DFT results

We ran ωB97M-V//r2SCAN+rVV10 with a CCSD(T) cluster correction on the etch step (*Si)SiH3 + HCl(g) → *SiH + SiH3Cl(g) (HCl breaking the last Si-Si back bond) on Si(111) with every top Si atom bearing a single H (1.15 nm² cell) (remark: r2SCAN+rVV10 missed its lab check on barriers) and found that its activation barrier relative to the adsorbed state is 1.64 eV, its TS energy relative to separated reactants is 1.49 eV, its barrier for the reverse step, starting from the adsorbed products is 2.27 eV and its overall energy barrier, desorption included (largest energy rise from any state to any later state) is 1.64 eV.
We ran RPBE//rev-vdW-DF2 on CH₃ adsorbed on Mo(110) with a precoverage of 2.7 CH₂CHCH₂ nm⁻² (1.12 nm² cell) (remark: the same calculation in rev-vdW-DF2 missed its lab check on clean surfaces) and found that its adsorbate binding energy (negative = attractive) is -1.75 eV and its E_ads − E_ads(clean surface), positive if weaker is 0.29 eV.